Computed values

GGA-PBEsol predicts that TaSb2VO10 (space group Amm2) (+0.75% biaxial strain in the (010) plane) (remark: doubtful: the differences between the cells may be largely numerical noise or rounding) has a mean electron mass of 0.48 electron masses. GGA-PBEsol predicts that the hafnium zirconium titanium oxide HfZr2TiO8 (space group C222, No. 21) (-2% uniaxial strain along [100]) has a mean electron mass of 0.85 electron masses. revPBE predicts that Na2SiO3 (space group Cmc21) (+2.4% biaxial strain in the (010) plane) has a mean electron mass of 0.48 electron masses. GGA-PBE gives the cesium bismuth selenide Cs3Bi7Se12 (space group Cm, No. 8) (+2% uniaxial strain along [100]) a mean electron mass of 0.22 electron masses. r²SCAN gives CdI2-type MgCl2 (+1% biaxial strain in the (0001) plane) a mean electron mass of 0.38 electron masses. GGA-PBEsol predicts that β-quartz SiO2 (+2.25% shear strain between [1-100] and [11-20]) has a mean electron mass of 0.53 electron masses. Experiment gives SiO2 (amorphous) an electron mass of 0.5 m_e (film, tunnelling effective mass, thermally grown thin oxide, Fowler-Nordheim tunnelling). r²SCAN predicts that the magnesium zinc oxide MgZnO2 (space group R-3m, No. 166) (-1.2% uniaxial strain along [0001]) has a mean electron mass of 0.29 electron masses. GGA-PBEsol predicts that the magnesium palladium oxide Mg2Pd3O8 (space group P63mc, No. 186) has a mean electron mass of 1.35 electron masses. GGA-PBE predicts that the lanthanum yttrium lutetium oxide La2YLuO6 (space group P3m1, No. 156) (+1% uniaxial strain along [11-20]) (remark: doubtful) has a mean electron mass of 1.62 electron masses. GLLB-SC gives the calcium zinc phosphide CaZn2P2 (space group P-3m1, No. 164) (-0.75% biaxial strain in the (11-20) plane) a mean electron mass of 0.32 electron masses. vdW-DF gives Sr3HfTi2O9 (space group P4/mmm) (at 2.5 GPa) a mean electron mass of 0.64 electron masses. GGA-PBE gives KLiH2Te2 (space group Pm) a mean electron mass of 0.53 electron masses. GFN1-xTB (tight binding) predicts that W3MoS6Se2 (space group Cm, No. 8) (-0.8% uniaxial strain along [001]) (remark: doubtful) has a mean electron mass of 0.93 electron masses. GFN1-xTB (tight binding) gives AlB6N7 (space group Fmm2) a mean electron mass of 0.88 electron masses. GGA-PBEsol gives Ba3ZrHf2O9 (space group P4/mmm) (on the lattice of Ba3ZrTi2O9) a mean electron mass of 0.47 electron masses. r²SCAN predicts that the lead zirconium tin oxide Pb2ZrSnO6 (space group P4/mmm, No. 123) has a mean electron mass of 0.30 electron masses. GGA-PBE gives the sodium potassium sulfide Na2KS3 (space group Amm2, No. 38) (+2.25% uniaxial strain along [100]) a mean electron mass of 0.53 electron masses. GGA-PBE gives the cesium sodium gold chloride Cs2NaAuCl6 (space group I4/mmm, No. 139) (-1.2% biaxial strain in the (110) plane) a mean electron mass of 1.68 electron masses. r²SCAN gives the barium bismuth niobium oxide Ba2BiNbO6 (space group I4/m, No. 87) a mean electron mass of 0.61 electron masses. PW91 predicts that AlGa4P4As (space group Imm2, No. 44) has a mean electron mass of 0.32 electron masses. GLLB-SC gives the scandium copper indium oxide ScCu2InO4 (space group P-3m1, No. 164) (+2% uniaxial strain along [1-100], other dimensions held) a mean electron mass of 0.51 electron masses. GGA-PBE predicts that the gallium lutetium oxide Ga3LuO6 (space group R3, No. 146) has a mean electron mass of 0.26 electron masses. r²SCAN gives Pb5SSe4 (space group Immm) (+3.6% uniaxial strain along [001]) a mean electron mass of 0.16 electron masses. GGA-PBE predicts that MgCaSrBaSi2O8 (space group P3m1, No. 156) (+1.5% uniaxial strain along [0001]) has a mean electron mass of 0.41 electron masses.